Simulation summary

With CCSD(T)//PBE0-D3(BJ), we obtain for the gas-phase reaction BMe2(iBu) → BHMe2 + Me2C=CH2 (remark: not checked against measurements) a ΔrH(298 K) of 115.7 kJ/mol.
Calculations on a surface Zn atom (bonded to 4 O; 1.5 Å below the adsorbate-free surface's top heavy atom) beside the adsorbed product of the step O-H* + O-Mg(C5H5)* → (O)2Mg* + CpH (earlier: MgCp2 binds at O-H and loses Cp as CpH) on amorphous InGaZnO4 surface at a coverage of 6.9 OH per nm² (surface coverage 0.86 nm⁻²) with PBEsol ΔSCF on r2SCAN+rVV10 geometries (remark: its lab check passed, but had no case like this; one small patch, and a learned potential made the glass; the surface is metastable, as it has a lower form; the product may have lower forms) yield a Zn 2p3/2 relative binding energy (substrate line set to zero) of 0.13 eV.